DFT results

Formula & Symmetry & Case & Theory & Remark & Result \\
\hline
orthorhombic GaAl3P2Sb2 & #38 & -3% uniaxial strain along [001] & r2SCAN meta-GGA & - & electron effective mass m* 0.20 mₑ \\
trigonal LaIrCoO6 & #149 & at 8 GPa & DFT (PBEsol) & - & a 5.000 angstrom; c lattice constant 4.955 angstrom; crystallographic density Dx 7.523 g/cm^3; mean nearest-neighbor separation 1.913 angstrom; shortest bond length from Ir to its first coordination sphere 1.930 angstrom; d_max from Ir to its first coordination shell 1.930 angstrom \\
cubic WCu3 & #225 & - & DFT (PBEsol) & - & mean atomic volume 12 Å³/atom \\
orthorhombic Ag3Pt3NiSn & #38 & - & r2SCAN meta-GGA & - & mean atomic volume 16 Å³/atom \\
tetragonal MgPd5Al4 & #123 & - & DFT (PBEsol) & - & a 3.048 angstrom; c lattice constant 15.54 angstrom; crystallographic density Dx 7.642 g/cm^3; mean nearest-neighbor separation 2.625 angstrom \\
tetragonal Cu5SnSi & #123 & - & DFT-LDA & doubtful: it includes the strain energy of another functional's geometry & formation enthalpy 0.1 eV per atom \\
hexagonal NaInAsH & #186 & - & DFT-LDA & - & mean atomic volume 20 Å³/atom \\
tetragonal Ni3Pt4Cu & #123 & at 2.5 GPa & EAM (force field) & - & mean atomic volume 13 Å³/atom \\